alpha-Cr$_2$Ti, Ti-site Ca (Ca$_{\mathrm{Ti}}$), substituted fraction x = 1/8 | PBEsol+DMFT | max. long-lived d moment (PM state) 0.182 μB | highest instantaneous on-site magnetic moment of the d electrons 2.036 μB
Hg$_4$S$_2$SeTe (space group Amm2, no. 38) | r2SCAN | ΔE$_f$ -0.18 eV atom⁻¹
InRu$_4$Sc$_5$(110) surface (space group P4/mmm, no. 123), 9.1 Å thick layer | r2SCAN | average nearest-neighbor distance 2.723 Å | extent of the slab's atomic coordinates along the surface normal 7.111 Å | shortest interatomic distance d$_{min}$ 2.617 Å
TaW4Mo (space group P-3m1), neutral W vacancy (next to 3 Ta and 5 W), 36-atom cell, from the pure elements | SevenNet-l3i5 (machine-learned potential) | E$_{form}$ 3.32 eV